Computed values

Calculations on Ti2Ir5Si (space group Pbam) with r2SCAN meta-GGA yield an average QTAIM atomic volume of Ti of 8.2 Å3, an average QTAIM atomic volume of Ir of 17.3 Å3 and an average QTAIM atomic volume of Si of 9.2 Å3.
With r²SCAN+rVV10, we obtain for C6H8AgBF4N4 (space group P-1, no. 2) an average QTAIM atomic volume of Ag of 21.7 Å3, an average QTAIM atomic volume of B of 1.0 Å3, an average QTAIM atomic volume of C of 10.6 Å3, an average QTAIM atomic volume of N of 12.6 Å3, an average QTAIM atomic volume of H of 5.2 Å3 and an average QTAIM atomic volume of F of 15.3 Å3.
Calculations on Pt2PdSr2 (space group Immm, no. 71) with r2SCAN meta-GGA yield an average QTAIM atomic volume of Sr of 18.6 Å3, an average QTAIM atomic volume of Pd of 24.8 Å3 and an average QTAIM atomic volume of Pt of 26.8 Å3.
With r²SCAN+U, we obtain for NiBiSr2O6 (space group I4/m, no. 87) an average QTAIM atomic volume of Sr of 15.9 Å3, an average QTAIM atomic volume of Bi of 12.1 Å3, an average QTAIM atomic volume of Ni of 7.7 Å3 and an average QTAIM atomic volume of O of 12.9 Å3.
Calculations on AgI2Br4 (space group P1) with r²SCAN+rVV10 yield an average QTAIM atomic volume of Ag of 19.7 Å3, an average QTAIM atomic volume of I of 36.8 Å3 and an average QTAIM atomic volume of Br of 33.1 Å3.
With r2SCAN meta-GGA, we obtain for PtK3O2 (space group Pnnm, no. 58) an average QTAIM atomic volume of K of 21.2 Å3, an average QTAIM atomic volume of Pt of 34.6 Å3 and an average QTAIM atomic volume of O of 17.3 Å3.
With r²SCAN+rVV10, we obtain for SnCaSr2H2 (space group Cmcm, no. 63) an average QTAIM atomic volume of Sr of 22.3 Å3, an average QTAIM atomic volume of Ca of 15.8 Å3, an average QTAIM atomic volume of Sn of 65.8 Å3 and an average QTAIM atomic volume of H of 12.1 Å3.
With r2SCAN meta-GGA, we obtain for MoFeN2 (space group P63/mmc, no. 194) an average QTAIM atomic volume of Fe of 8.8 Å3, an average QTAIM atomic volume of Mo of 10.3 Å3 and an average QTAIM atomic volume of N of 9.9 Å3.
Calculations on CsNaGa2H8 (space group R-3) with r2SCAN meta-GGA yield an average QTAIM atomic volume of Cs of 39.2 Å3, an average QTAIM atomic volume of Na of 10.5 Å3, an average QTAIM atomic volume of Ga of 17.5 Å3 and an average QTAIM atomic volume of H of 14.2 Å3.
Calculations on V2O3F3 (space group P1, no. 1) with r²SCAN+U yield an average QTAIM atomic volume of V of 6.7 Å3, an average QTAIM atomic volume of O of 14.6 Å3 and an average QTAIM atomic volume of F of 13.6 Å3.
With r²SCAN+U+rVV10, we obtain for CoMg2Cl6 (space group P-31m, no. 162) an average QTAIM atomic volume of Mg of 5.4 Å3, an average QTAIM atomic volume of Co of 10.5 Å3 and an average QTAIM atomic volume of Cl of 28.9 Å3.
With r2SCAN meta-GGA, we obtain for ZnSeO4 (space group Cmcm) an average QTAIM atomic volume of Zn of 8.8 Å3, an average QTAIM atomic volume of Se of 8.2 Å3 and an average QTAIM atomic volume of O of 14.0 Å3.
Calculations on PaLa2Na3Se6 (space group C2/m, no. 12) with r²SCAN+rVV10 yield an average QTAIM atomic volume of Na of 9.7 Å3, an average QTAIM atomic volume of La of 22.4 Å3, an average QTAIM atomic volume of Pa of 22.4 Å3 and an average QTAIM atomic volume of Se of 38.5 Å3.
With r2SCAN meta-GGA, we obtain for TiCu4Se4 (space group I-42m, no. 121) an average QTAIM atomic volume of Cu of 14.9 Å3, an average QTAIM atomic volume of Ti of 10.2 Å3 and an average QTAIM atomic volume of Se of 26.9 Å3.
With r²SCAN+rVV10, we obtain for AuRb6Br2Cl3 (space group C2/m, no. 12) an average QTAIM atomic volume of Rb of 29.2 Å3, an average QTAIM atomic volume of Au of 51.3 Å3, an average QTAIM atomic volume of Br of 48.0 Å3 and an average QTAIM atomic volume of Cl of 40.5 Å3.
With r2SCAN meta-GGA, we obtain for Pt5Co5Fe2 (space group C2/m, no. 12) an average QTAIM atomic volume of Fe of 9.8 Å3, an average QTAIM atomic volume of Co of 10.5 Å3 and an average QTAIM atomic volume of Pt of 17.2 Å3.
With r²SCAN+rVV10, we obtain for C4H10N4S2 (space group P21/c, no. 14) an average QTAIM atomic volume of C of 9.7 Å3, an average QTAIM atomic volume of H of 4.2 Å3, an average QTAIM atomic volume of N of 17.3 Å3 and an average QTAIM atomic volume of S of 30.0 Å3.
Calculations on Ti10CrBi4Sb (space group I422) with r2SCAN meta-GGA yield an average QTAIM atomic volume of Ti of 13.6 Å3, an average QTAIM atomic volume of Cr of 19.0 Å3, an average QTAIM atomic volume of Bi of 30.6 Å3 and an average QTAIM atomic volume of Sb of 27.8 Å3.
Calculations on AlFeIr2 (space group P4/mmm, no. 123) with r2SCAN meta-GGA yield an average QTAIM atomic volume of Ir of 20.2 Å3, an average QTAIM atomic volume of Fe of 9.1 Å3 and an average QTAIM atomic volume of Al of 4.3 Å3.
Calculations on LuNaP2S6 (space group P-1, no. 2) with r2SCAN meta-GGA yield an average QTAIM atomic volume of Na of 10.2 Å3, an average QTAIM atomic volume of Lu of 14.2 Å3, an average QTAIM atomic volume of P of 10.6 Å3 and an average QTAIM atomic volume of S of 29.5 Å3.
With r2SCAN meta-GGA, we obtain for AlNi4Si3 (space group R3, no. 146) an average QTAIM atomic volume of Ni of 12.4 Å3, an average QTAIM atomic volume of Al of 4.7 Å3 and an average QTAIM atomic volume of Si of 11.9 Å3.
Calculations on Zn4Au (space group I4/m, no. 87) with r2SCAN meta-GGA yield an average QTAIM atomic volume of Au of 20.9 Å3 and an average QTAIM atomic volume of Zn of 13.1 Å3.
With r2SCAN meta-GGA, we obtain for SnTiF6 (space group C2/c, no. 15) an average QTAIM atomic volume of Ti of 6.5 Å3, an average QTAIM atomic volume of Sn of 21.5 Å3 and an average QTAIM atomic volume of F of 14.9 Å3.
Calculations on LaWBO6 (space group P21) with r2SCAN meta-GGA yield an average QTAIM atomic volume of La of 17.6 Å3, an average QTAIM atomic volume of W of 10.4 Å3, an average QTAIM atomic volume of B of 1.4 Å3 and an average QTAIM atomic volume of O of 14.3 Å3.
With r²SCAN+U, we obtain for V3MnLi4O8 (space group C2/m, no. 12) an average QTAIM atomic volume of Li of 2.9 Å3, an average QTAIM atomic volume of Mn of 7.6 Å3, an average QTAIM atomic volume of V of 7.7 Å3 and an average QTAIM atomic volume of O of 12.7 Å3.
With r2SCAN meta-GGA, we obtain for Co2MgLa5 (space group Immm, no. 71) an average QTAIM atomic volume of La of 29.5 Å3, an average QTAIM atomic volume of Mg of 35.2 Å3 and an average QTAIM atomic volume of Co of 25.0 Å3.
With r2SCAN meta-GGA, we obtain for GaIr (space group C2/m, no. 12) an average QTAIM atomic volume of Ir of 18.0 Å3 and an average QTAIM atomic volume of Ga of 10.0 Å3.
Calculations on Sn2AuNi (space group P-3m1, no. 164) with r2SCAN meta-GGA yield an average QTAIM atomic volume of Ni of 13.7 Å3, an average QTAIM atomic volume of Au of 23.6 Å3 and an average QTAIM atomic volume of Sn of 20.4 Å3.
Calculations on Zr6NiN4 (space group Cmcm, no. 63) with r2SCAN meta-GGA yield an average QTAIM atomic volume of Ni of 22.1 Å3, an average QTAIM atomic volume of Zr of 13.4 Å3 and an average QTAIM atomic volume of N of 12.7 Å3.
Calculations on Ba5Ag2N (space group Fmmm) with r²SCAN+rVV10 yield an average QTAIM atomic volume of Ba of 41.5 Å3, an average QTAIM atomic volume of Ag of 43.4 Å3 and an average QTAIM atomic volume of N of 19.3 Å3.
Calculations on GaNiTi (space group P-62m, no. 189) with r2SCAN meta-GGA yield an average QTAIM atomic volume of Ti of 10.2 Å3, an average QTAIM atomic volume of Ni of 15.5 Å3 and an average QTAIM atomic volume of Ga of 15.2 Å3.
With r2SCAN meta-GGA, we obtain for Ba2AuZnSn2 (space group P-6m2) an average QTAIM atomic volume of Ba of 29.8 Å3, an average QTAIM atomic volume of Au of 32.7 Å3, an average QTAIM atomic volume of Zn of 25.0 Å3 and an average QTAIM atomic volume of Sn of 37.6 Å3.